Calculated properties

compound; space group; method; result; measured
Sr2Rh2Sb; C2/c; DFT (r2SCAN); "ρ_calc 6.88 g/cm³; E_compound − E_competing phases 43 meV per atom; cohesive energy of the solid 4.09 eV atom⁻¹; density of states at the Fermi level 0.20 per eV per atom"; -
MgCdZnMnTi4O12; P1; r2SCAN+U; "ρ_calc 4.92 g/cm³; E_compound − E_competing phases 13 meV per atom"; -
Tl2SiSe3; P-1; r2SCAN+rVV10; "ρ_calc 6.53 g/cm³; E_compound − E_competing phases -7 meV per atom; cohesive energy of the solid 3.49 eV atom⁻¹"; density = 6.49 g/cm³ (triclinic, X-ray density)
AgHg2GaSe4; I-42m; DFT (r2SCAN); "ρ_calc 6.84 g/cm³; E_compound − E_competing phases 5 meV per atom; cohesive energy of the solid 2.49 eV atom⁻¹"; -